trigonal CaPtP [No. 164], neutral V_Pt, 54-atom supercell by rev-vdW-DF2 (remark: doubtful) → DOS within ~0.4 eV of EF 0.499 states/eV per atom
monoclinic LiMnF4(010) [No. 14], 4.6 Å thick film by r²SCAN+rVV10 → magnetic moment per atom 0.7 μ_B/atom
Mg2Zn3S5 [I-4m2], (100) surface, 7.7 Å film by DFT-PBEsol → ionization potential 6.2 eV
orthorhombic LaCoC2 [No. 38] by DFT-PBEsol → DOS within ~0.4 eV of EF 0.456 states/eV per atom